{"formula": "single Rh-on-Al antisite defect 4.3 Å under the RhAl(110) surface with Al/Rh termination", "xc": "r²SCAN+rVV10 on rescaled rev-vdW-DF2 geometries", "remark": "the same calculation in rev-vdW-DF2 missed its lab check on pure metals", "substitutional energy of Rh at the Al site (μ_Rh and μ_Al from the pure solids) [eV]": 3.37}